| crystal | system | method | remark | solute-induced increase in specific grain boundary resistance [fΩ m²] | area-specific resistance [fΩ m²] | R̄ (incident from (1 -4 1) grain) [%] | R̄ (incident from (-11 -4 5) grain) [%] | specific Landauer conductance (per unit area) [×10¹⁵ S/m²] |
|---|---|---|---|---|---|---|---|---|
| interstitial oxygen at the asymmetric Σ27 grain boundary (1 -4 1)/(-11 -4 5) in body-centred cubic tungsten (35.4° misorientation) | number 80 of 88 candidate sites, most stable first, ranked by a machine-learned force field, solute areal density 0.78 nm⁻² | r2SCAN + Landauer transport | this method missed its lab check on pure metals' clean boundaries; it moved off that site as it relaxed | 0.206 | 1.66 | 59.2 | 58.2 | 0.3538 |